First-principles data

r²SCAN-L predicts that SrNiRuGe2 (I-4m2) (biaxial ε∥ = -1.6%, (100) plane) has a density of states within about 0.2 eV of the Fermi level of 0.366 states/eV per atom, an energy relative to the unstrained cell of 5.374 meV/atom and a mean in-plane stress, positive in tension of -2.179 GPa.
r²SCAN+D3(BJ) gives WV2S2Se4 (Cm) a density of 6.455 g/cm³, a mean distance to the nearest neighbour of 2.412 Å, a lattice constant a of 15.60 Å, a lattice constant b of 3.262 Å, a lattice constant c of 7.245 Å and a β of the conventional cell of 111.7 °.
hybrid DFT (HSE06) predicts that EuNiGa6 (P4/mmm) has a density of states within about 0.2 eV of the Fermi level of 0.242 states/eV per atom, a shear modulus (Hill average) of 40.80 GPa, a Young's modulus (Hill average) of 103.5 GPa, an elastic constant C11 of 139.1 GPa, an elastic constant C12 of 27.29 GPa and an elastic constant C13 of 47.35 GPa.
hybrid DFT (HSE06) predicts that WCo2Zn (P4/mmm) (-1.6% biaxial strain in the (001) plane) has a calculated band gap of 0.00 eV.
DFT-PBEsol gives HfNiGa (P-62m) ([0001] axis strained uniaxially by +2%) (remark: doubtful: the k-mesh, or the interpolation on it, may be too coarse) an energy relative to the unstrained cell of 2.437 meV/atom and a uniaxial stress, positive in tension of 1.907 GPa.
DFT (LDA) predicts that ordered GaTe0.625Se0.375 (Pm) (Pm-ordered, unlike-pair fraction 47%) (remark: doubtful: it includes the strain energy of another functional's geometry) has an energy relative to the Pm order with 36% unlike pairs of -8.047 meV/atom.
TASK gives Na2MgH4 (I4/mmm) a mean electron mass of 0.60 electron masses.
hybrid DFT (HSE06) gives rocksalt InAs (under 4 GPa) a calculated band gap of 0.00 eV. Measurements on InAs (zinc blende, F-43m) at ambient pressure find a band gap of 0.36 eV.
SCAN+rVV10 predicts that AuCu2Al (P4/mmm) has a density of states within about 0.2 eV of the Fermi level of 0.283 states/eV per atom and a mean Fermi velocity of 10.97 10⁵ m/s.
DFT-PBEsol predicts that Zn2As2O7 (P-1) has an energy of formation of -1.36 eV per atom.
rVV10 gives Li2ReBr6 (P-31m) (remark: not the ground state; doubtful) a mean electron mass of 2.18 electron masses.
hybrid DFT (HSE06) gives GaAl3P3Bi (R3m) an elastic constant C13 of 38.82 GPa, an elastic constant C33 of 148.1 GPa, an elastic constant C44 of 39.21 GPa, a Poisson's ratio (Hill average) of 0.256, a longitudinal speed of sound in a polycrystal of 5.699 km/s and a transverse speed of sound in a polycrystal of 3.263 km/s.
DFT-PBEsol predicts that cubic perovskite SrFeO3 (Pm-3m) (biaxial ε∥ = -1%, (111) plane) has a density of states within about 0.2 eV of the Fermi level of 0.226 states/eV per atom, a spin polarisation near the Fermi level of -31.20 %, a largest spin moment on one atom of 2.766 μB, an energy relative to the unstrained cell of 2.810 meV/atom and a mean in-plane stress, positive in tension of -3.786 GPa. Experimentally, unstrained SrFeO3 (cubic perovskite, Pm-3m) has an ordered moment of 2.7 μB (for Fe, spiral order, near-stoichiometric oxygen).
BEEF-vdW predicts that Li3Ga (Fm-3m) has a calculated band gap of 0.00 eV.
DFT (r2SCAN) predicts that TaCr2MnO8 (Cm) has a density of states within about 0.4 eV of the Fermi level of 0.170 states/eV per atom, a spin polarisation near the Fermi level of 100 % and a largest spin moment on one atom of 2.735 μB.
WC gives LiZrRhSi (F-43m) a volume of 14.4 Å³ per atom.
hybrid DFT (HSE06) gives MgZnHg2Te4 (I-42m) a calculated smallest direct gap of 1.141 eV and a hole mass (harmonic mean over directions) of 0.191 m_e.
HISS gives ScMn2Ga4 (I4/mmm) (remark: doubtful) a volume of 17.0 Å³ per atom.
rSCAN gives ordered Sn0.25Ge0.75Te (Pmmm) a calculated band gap of 0.00 eV.
DFT (r2SCAN) gives Ag2CuAlSe4 (I-4) (uniaxial [001] strain of +3.6%, laterally clamped) a mean distance to the nearest neighbour of 2.468 Å, a shortest distance from Ag to its first shell of neighbours of 2.627 Å and a longest distance from Ag to its first shell of neighbours of 2.635 Å.
PET-MAD-S 1.6 (machine-learned potential) predicts that TiNbV2N4 (P4/mmm) (biaxial ε∥ = +2%, (110) plane) has an energy relative to the unstrained cell of 14.35 meV/atom and a mean in-plane stress, positive in tension of 11.56 GPa.
PET-OMat-S (machine-learned potential) gives PtIr5Al6 (Cmmm) an energy of formation of -0.93 eV per atom.
hybrid DFT (HSE06) predicts that Be4HgTe5 (I-4m2) has a calculated smallest direct gap of 2.254 eV, a hole mass (harmonic mean over directions) of 0.329 m_e and a median energy of the optical transitions of 5.671 eV.
SevenNet-l3i5 (machine-learned potential) predicts that Sn2Ge5Se3Te4 (Cm) has a bulk modulus of 31 GPa.